Computed values

Formula & Space group & Method & Remark & Energy of the lowest-lying plasmon mode for the most conducting or the mean polarization [eV] \\
\hline
rhombohedral Al2WCN2 & R3m & r2SCAN, for the best-conducting or the mean polarisation & - & 1.16 \\
Sc21Zr6N26 & R-3m & r2SCAN, for the best-conducting or the mean polarisation & - & 1.87 \\
Sc$_2$RuAl & Fm$\bar{3}$m, cubic & r2SCAN, for the best-conducting or the mean polarisation & above a zero of ε1 at 0.95 eV that is too damped to count & 14.24 \\
Ca3LaTa4C2N6 & R-3m & r2SCAN, for the best-conducting or the mean polarisation & above a zero of ε1 at 1.45 eV that is too damped to count & 14.47 \\